Computed values

[DFT (PBEsol)] LaO3 (Cmcm), (001) surface, 6.2 Å film: work function Φ = 3.9 eV
[vdW-DF-cx] intermetallic Ta5Nb4Pt(101) (P4/mmm), film 9.6 angstroms in thickness: work function Φ = 3.1 eV
[hybrid DFT (HSE06)] Sr3PdP4 (Immm), (100) surface, 11.5 Å film: work function Φ = 3.5 eV
[TASK] beta-platinum(IV) oxide(110), film 15.9 angstroms in thickness: work function Φ = 6.9 eV
[DFT (PBEsol)] intermetallic PtZn3(100) (I4/mmm), film 9.5 angstroms in thickness: work function Φ = 4.6 eV
[hybrid DFT (HSE06)] yttrium zirconium antimonide Y2ZrSb3 (I4/mmm), (001) facet, film 9.0 angstroms in thickness: work function Φ = 3.4 eV
[DFT (r2SCAN)] In5PAs4 (I4/mmm), (100) surface, 4.0 Å film: work function Φ = 4.7 eV
[r2SCAN+D3(BJ)-ATM] intermetallic AgAl7(11-20) (R-3m), film 7.2 angstroms in thickness: work function Φ = 4.1 eV
[DFT (PBEsol)] titanium tantalum nickel silicide TiTaNi2Si2 (Amm2), (010) facet, film 7.9 angstroms in thickness: work function Φ = 4.6 eV
[DFT (PBEsol)] intermetallic Ca4Pt2Pd(10-11) (R-3m), film 8.3 angstroms in thickness: work function Φ = 2.5 eV
[DFT (PBEsol)] intermetallic FeCoNi3(110) (Cmcm), film 13.8 angstroms in thickness: work function Φ = 4.6 eV
[hybrid DFT (HSE06)] platinum zinc silicide Pt2ZnSi2 (C2/m), (110) facet, film 16.5 angstroms in thickness: work function Φ = 4.9 eV
[vdW-DF3-opt2] intermetallic MgScIrNi(110) (F-43m), film 8.8 angstroms in thickness: work function Φ = 4.1 eV
[DFT (r2SCAN)] HfZr3Pd2 (P4mm), (110) surface, 9.3 Å film: work function Φ = 3.8 eV
[DFT (r2SCAN)] rutile molybdenum dioxide(101) (P42/mnm), film 7.8 angstroms in thickness (remark: doubtful): work function Φ = 4.3 eV; vs measured: MoO2 (P21/c): work function 5.9 eV (photoemission spectroscopy)
[HSE12s+SOC] TaCuGe (Pnma), (001) surface, 14.7 Å film: work function Φ = 4.3 eV
[DFT (PBEsol)] Co3PdNi (R3m), (11-20) surface, 6.4 Å film: work function Φ = 4.6 eV
[r2SCAN+SOC] Ag3SF2(010) (Immm), film 4.9 angstroms in thickness (remark: doubtful): work function Φ = 5.3 eV
[DFT (r2SCAN)] gold indium antimonide AuIn4Sb (R-3m), (11-20) facet, film 9.2 angstroms in thickness: work function Φ = 4.2 eV
[hybrid DFT (HSE06)] Ta3WRu2, (101) film, about 9 Å thick ({310} on the underlying cubic axes), with Cu for the outermost Ru: work function Φ = 4.6 eV
[SG4] LaRuSn, (001) film, about 10 Å thick (on the ordered crystal's own axes), with Lu for the outermost La: work function Φ = 3.2 eV
[DFT (LDA)] Bi2Sb4SeTe8, neutral tellurium antisite on the bismuth site (Te_Bi) (next to 2 Se and 4 Te) in a sheet, calculated in a cell of 30 atoms (remark: doubtful): work function Φ = 4.9 eV
[DFT (PBEsol)] intermetallic Co3Pt4Cu(110) (P4/mmm), film 7.6 angstroms in thickness: work function Φ = 5.2 eV
[DFT (r2SCAN)] D019 Ir3Mo(0001), film 8.7 angstroms in thickness: work function Φ = 5.4 eV